First-principles data

1. Cs2PtAs2 (cesium platinum arsenide) (Cmcm), (010) slab: r²SCAN semilocal electron affinity 0.74 eV, semilocal ionisation energy 1.83 eV
2. beta-CrAsO4, (100) slab: r²SCAN+rVV10 (remark: about 1.4 eV more on a face of like energy; a learned potential puts a cut that couldn't be used 0.24 J/m² lower) semilocal electron affinity 3.47 eV, semilocal ionisation energy 5.91 eV
3. SrIn2O4 (strontium indium oxide) (Pnma), (001) slab: r²SCAN semilocal electron affinity 3.37 eV, semilocal ionisation energy 6.00 eV
4. In7AlAs8 (F-43m), (110) surface: r²SCAN+rVV10 semilocal electron affinity 4.57 eV, semilocal ionisation energy 5.14 eV
5. Bi3RuO7 (bismuth ruthenium oxide) (C2221), (001) slab: r²SCAN+rVV10 (remark: from the mean of two faces 1.0 eV apart; about 0.7 eV more on a face of like energy) semilocal electron affinity 4.50 eV, semilocal ionisation energy 4.82 eV
6. rock-salt NiO, (100) slab: r²SCAN+U+rVV10 semilocal electron affinity 1.87 eV, semilocal ionisation energy 5.32 eV; vs experiment: NiO (Fm-3m): electron affinity 1.8 eV, ionisation energy 5.4 eV
7. orthorhombic VYO3, (100) slab: r²SCAN+rVV10 (remark: about 0.8 eV less on a face of like energy) semilocal electron affinity 3.47 eV, semilocal ionisation energy 3.70 eV
8. CdZn2Te3 (cadmium zinc telluride) (Cc), (010) slab: r²SCAN+rVV10 semilocal electron affinity 3.68 eV, semilocal ionisation energy 5.35 eV
9. α-MoMnO4 (C2/m), (110) slab: r²SCAN+rVV10 semilocal electron affinity 3.42 eV, semilocal ionisation energy 5.22 eV
10. MnAs2O6 (P-31m), (10-11) slab: r²SCAN+rVV10 (remark: about 1.6 eV less on a face of like energy) semilocal electron affinity 4.67 eV, semilocal ionisation energy 6.60 eV
11. MgGa2SiN4 (I-42m), (110) surface: r²SCAN+rVV10 (remark: from the mean of two faces 0.9 eV apart) semilocal electron affinity 2.80 eV, semilocal ionisation energy 6.12 eV
12. Sn6GeO8 (F-43m), (110) slab: r²SCAN+rVV10 semilocal electron affinity 3.47 eV, semilocal ionisation energy 5.12 eV
13. Hg3TeI4 (Cc), (132) slab: r²SCAN+rVV10 semilocal electron affinity 4.57 eV, semilocal ionisation energy 6.20 eV
14. CoSnF6 (cobalt tin fluoride) (R-3), (01-12) slab: r²SCAN+rVV10 semilocal electron affinity 5.43 eV, semilocal ionisation energy 7.34 eV
15. CsHgNO3Cl2 (P63/mmc), (10-12) slab: r²SCAN+rVV10 semilocal electron affinity 3.46 eV, semilocal ionisation energy 7.06 eV
16. chalcopyrite AlCuTe2, (110) slab: r²SCAN+rVV10 semilocal electron affinity 3.30 eV, semilocal ionisation energy 4.99 eV
17. SmIO5 (C2/c), (11-2) slab: r²SCAN+rVV10 (remark: 4f levels left out) semilocal electron affinity 5.18 eV, semilocal ionisation energy 7.23 eV
18. Li2HfO3 (C2/c), (110) surface: r²SCAN+rVV10 (remark: from the mean of two faces 1.1 eV apart) semilocal electron affinity 1.23 eV, semilocal ionisation energy 6.12 eV
19. Zn2Ta2VO8 (zinc tantalum vanadium oxide) (C2/c), (100) slab: r²SCAN+rVV10 semilocal electron affinity 1.96 eV, semilocal ionisation energy 2.95 eV
20. Mg2SrBa3Si4O14 (Cm), (001) slab: r²SCAN+rVV10 semilocal electron affinity -1.81 eV, semilocal ionisation energy 3.37 eV
21. scheelite-type W2GdNaO8 (I-4), (112) slab: r²SCAN+U+rVV10 semilocal electron affinity 3.57 eV, semilocal ionisation energy 7.99 eV
22. Tl2Hg3Te4 (thallium mercury telluride) (C2/c), (001) slab: r²SCAN+rVV10 semilocal electron affinity 3.74 eV, semilocal ionisation energy 4.70 eV
23. Al2SrSiO3N2 (P212121), (001) slab: r²SCAN semilocal electron affinity 0.76 eV, semilocal ionisation energy 5.19 eV
24. Ga2MgGeN4 (I-42m), (110) slab: r²SCAN (remark: from the mean of two faces 0.9 eV apart) semilocal electron affinity 3.40 eV, semilocal ionisation energy 6.02 eV